Simulation summary

titanium gold gallium carbide Ti4AuGaC2 in P-6m2, (11-20) surface, 6.1-Å-thick slab | GGA-PBEsol | E_surf: 2.39 J/m²
Sr5Ca2 intermetallic in C2/m, (110) surface, 10.6-Å-thick slab | HSE06 (remark: doubtful: it includes the strain energy of another functional's geometry) | E_surf: 0.44 J/m²
Mg2ScSn3 intermetallic in Cmmm, (010) surface, 7.1-Å-thick slab | PET-OMat-S (machine-learned potential) | E_surf: 0.46 J/m²
MoMn2Ga intermetallic in P4/mmm, (110) surface, 4.2-Å-thick slab | WC (remark: doubtful: it includes the strain energy of another functional's geometry) | E_surf: 2.02 J/m²
scandium palladium phosphide ScPdP in P-62m, (10-10) surface, 17.0-Å-thick slab | r²SCAN+SOC (remark: doubtful: it includes the strain energy of another functional's geometry) | E_surf: 1.77 J/m²
BaZnO2 in Pna21, (100) surface, 12.6 Å film | GGA-PBEsol | E_surf: 0.51 J/m²
Ag2AlBO4 (100) in I-4, 4.8-Å-thick slab | r²SCAN+rVV10 | E_surf: 1.58 J/m²
Ru2AuAl3 intermetallic in P4/mmm, (110) surface, 8.7-Å-thick slab | r²SCAN+SOC (remark: doubtful: it includes the strain energy of another functional's geometry) | E_surf: 1.85 J/m²
chromium zirconium sulfide Cr2ZrS4 in C2/m, (001) surface, 16.2-Å-thick slab | GGA-PBEsol | E_surf: 0.44 J/m²
Y6In5Ga intermetallic in Cmmm, (010) surface, 15.6-Å-thick slab | r²SCAN+D3(BJ)-ATM+SOC (remark: doubtful: it includes the strain energy of another functional's geometry) | E_surf: 1.07 J/m²
Ba6Pt2Au intermetallic in P-31m, (10-10) surface, 6.8-Å-thick slab | GGA-PBEsol | E_surf: 0.56 J/m²
ordered Mg0.4Zn0.6S (100) in Imm2, 7.7-Å-thick slab | GGA-PBEsol | E_surf: 0.55 J/m²
MgScPtAu intermetallic in F-43m, (110) surface, 11.5-Å-thick slab | MACE-MPA-0 (machine-learned potential) | E_surf: 0.97 J/m²
VRu3 intermetallic in Pm-3m, (111) surface, 8.7-Å-thick slab | r²SCAN | E_surf: 2.32 J/m²
ScPdAuZn intermetallic in F-43m, (110) surface, 11.3-Å-thick slab | r²SCAN+D3(BJ) | E_surf: 1.59 J/m²
HfZrSbAs (11-20) in P-3m1, 5.8-Å-thick slab | GGA-PBEsol | E_surf: 1.60 J/m²
Mg4MnSTe4 in I-4, (100) surface, 4.9 Å film | GGA-PBEsol | E_surf: 0.53 J/m²
Zr2Al3 intermetallic in Fdd2, (100) surface, 11.9-Å-thick slab | EAM (force field) | E_surf: 1.05 J/m²
YbMgSn intermetallic in P-62m, (10-10) surface, 13.0-Å-thick slab | r²SCAN | E_surf: 1.04 J/m²
CaScNi2Al4 in Amm2, (010) surface, 8.0 Å film | HSE06 (remark: doubtful: it includes the strain energy of another functional's geometry) | E_surf: 1.58 J/m²
Ru2GeSn in P4/mmm, (110) surface, 4.4 Å film | HSE06 (remark: doubtful: it includes the strain energy of another functional's geometry) | E_surf: 1.50 J/m²
Ca2Cu3Zn intermetallic in P6_3/mmc, (10-10) surface, 4.6-Å-thick slab | r²SCAN+rVV10 | E_surf: 0.86 J/m²
NpAsS (100) in P4/nmm, 5.7-Å-thick slab | SOGGA (remark: doubtful: it includes the strain energy of another functional's geometry) | E_surf: 1.44 J/m²
Zr4Co intermetallic in Ibam, (010) surface, 12.6-Å-thick slab | HSE12s (remark: doubtful: it includes the strain energy of another functional's geometry) | E_surf: 1.63 J/m²
strontium nickel silicide SrNi2Si in Pmmn, (100) surface, 7.9-Å-thick slab | HSE06 (remark: doubtful: it includes the strain energy of another functional's geometry) | E_surf: 1.32 J/m²
GaAlSb2 in Pca21, (100) surface, 15.0 Å film | PET-OMat-S (machine-learned potential) | E_surf: 0.35 J/m²
V4WRu intermetallic in Cmmm, (100) surface, 10.5-Å-thick slab | optB88-vdW (remark: doubtful: it includes the strain energy of another functional's geometry) | E_surf: 3.00 J/m²
tin antimonide SnSb3 in R-3m, (0001) surface, 11.0-Å-thick slab | PET-MAD-S 1.6 (machine-learned potential) | E_surf: 0.25 J/m²
Sc2As in P-62m, (10-10) surface, 6.3 Å film | HSE06 (remark: doubtful: it includes the strain energy of another functional's geometry) | E_surf: 1.10 J/m²
LaAg2Al2 intermetallic in P4/nmm, (100) surface, 13.2-Å-thick slab | GAM (remark: doubtful: it includes the strain energy of another functional's geometry) | E_surf: 1.05 J/m²
KRuO3 in R-3m, (10-11) surface, 17.9 Å film | GGA-PBEsol | E_surf: 0.47 J/m²
BiSO (100) in I4/mmm, 3.9-Å-thick slab | GGA-PBEsol | E_surf: 0.41 J/m²